Compound & Functional & Valence offset (film less substrate) [eV] & Conduction offset (film less substrate) [eV] \\
\hline
tetragonal BaHfN2(001)/cubic GaP(110) interface & r²SCAN+rVV10 with HSE06 band edges & 1.21 & 1.14 \\
orthorhombic PtO2(110)/cubic ZnS(110) interface & r²SCAN+rVV10 with HSE06 band edges & 0.52 & -0.77 \\